Simulation summary

Within r²SCAN, a nearest-neighbor Al_Hf–V_O pair in monoclinic HfO2 (O sublattice position coordinated by 4 Hf atoms, mean separation 2.20 Å, total spin magnetization 1 μB (charge state 0), 0 μB (charge state -1), metastable state of the 0 defect) (remark: the host also self-traps holes; such energies were too low in their lab check) is found to have a vertical emission energy for radiative hole capture at charge state -1 of 2.45 eV and a vertical excitation energy from the VBM to the defect level, initial charge state 0 of 4.33 eV.
Within HSE06, a nearest-neighbor V_Ge–O_i pair in diamond-cubic Ge in No. 227 (spin-polarized, total moment 1 μB at charge state -1 and 0 μB at charge state -2) (remark: such values missed their lab check) is found to have a 0 K emission peak width (FWHM) for capture of a VBM hole by the -2 charge state of 0.09 eV.
the gas-phase dissociation Nb(SiMe3)Cl4⁺ (rearranged) → NbCl4 + SiMe3⁺ was studied in ωB97M-V//ωB97X-D3(BJ) (remark: not checked against measurements), where its ΔE_diss(0 K) equals 1.06 eV.
Within LAK on r2SCAN geometries, aluminum-doped Zn2SnO4 (P4122) (Al on 3.12% of Zn sites, 7.7 × 10²⁰ Al atoms per cm³) (neutral dopant in a periodic supercell, site coordinated by 6 O, undoped r2SCAN lattice parameters, without SOC) (remark: not checked against measurements) is found to have a Fermi level referenced to the CBM in the charged, jellium-compensated undoped cell with as many conduction electrons of 0.947 eV.
An ordered monolayer of the amine C4H11N (R-NH2 → RNH2*, R = butyl) on clean Rh(111) (grafting density 4.02 molecules/nm², 1 per simulation cell) was studied in rev-vdW-DF2, where its number of gauche defects in the chains equals 0 per cell, its mean number of adsorbate–substrate bonds equals 1 per molecule and its N–Rh adsorption bond length (N of the molecule, Rh of the surface) equals 2.15 Å.
An O atom (bonded to 3 In and 1 Zn at 1.97 to 2.39 Å) in a-InGaZnO (In:Ga:Zn = 3:2:1) (quenched structure 8, no defects) was studied in r2SCAN with semicore states (remark: such values missed their lab check; a learned potential made the glass; the sign means little, as η is near 1), where its ¹⁷O C_Q equals -2.00 MHz.
The recoil ejection of Si from the surface of 4H-SiC(000-1) with one H on each top C atom (Si atom 1.70 Å below the topmost atom, with 4 Si-C bonds to the surface, 17.81 eV recoil along the outward surface normal, 0.98 nm² cell, 0 K, single trajectory) was studied in r2SCAN molecular dynamics, where its spin moment inside the atomic spheres of the silicon at 4.98 fs equals 0.00 μB, its spin moment inside the atomic spheres of the silicon at 10.49 fs equals 0.18 μB, its spin moment inside the atomic spheres of the silicon at 15.54 fs equals 0.26 μB, its spin moment inside the atomic spheres of the silicon at 22.23 fs equals 0.21 μB, its spin moment inside the atomic spheres of the silicon at 30.23 fs equals 0.01 μB and its spin moment inside the atomic spheres of the silicon at 39.55 fs equals 0.06 μB.
The reaction Sn* + 4 F* + 4 CF3COOH(g) → Sn vacancy + Sn(CF3COO)4(g) + 4 HF(g) at a top Sn atom (originally bonded to 5 O and 1 F) on fluorinated (110)-oriented rutile SnO2 with a surface fluorine concentration of 9.3 atoms nm⁻² (1.29 nm^2 surface supercell) was studied in rev-vdW-DF2//r2SCAN+rVV10 (remark: r2SCAN+rVV10 missed its lab check on which materials etch; sensitive to the slab's thickness), where its overall reaction energy, normalized per atom removed equals 4.52 eV.
Within HSE06 on r2SCAN geometries, an O atom (bonded to 2 In, 1 Ga and 1 Zn; 2.75 Å from the defect) at interstitial H (charge -1; as H on metal; nearest metals In at 1.9 Å, In at 2.5 Å, In at 2.5 Å, Zn at 2.5 Å and Ga at 2.7 Å) in a-InGaZnO (In:Ga:Zn = 2:1:3) (remark: such values missed their lab check; a learned potential made the glass; usually not the lowest form at this charge) is found to have a ¹⁷O C_Q of 2.44 MHz.
Within RPBE on r2SCAN geometries, Os_i in CoSi2 in No. 225 (remark: not checked against measurements) is found to have an E_sol(Os) vs. bulk Os of 0.41 eV.
Within LC-ωPBE-D3(BJ)/SMD//B3LYP-D4, the aqueous cleavage of the Si-O bond of Si(OSiH3)F2-OSiH3 (a cluster model of SiO2) by HF2⁻ (2 further explicit waters, etchant at 1 mol/L, associative path) (remark: this method missed its lab check; the change with temperature is unreliable) is found to have a log10 k (Eyring, per bond, k in s⁻¹, 80 °C, 1 M etchant) of 5.7.
O_F in rutile MgF2 in No. 136 was studied in r²SCAN, where its Bader charge of the O atom in charge state +3 equals 0.30 e.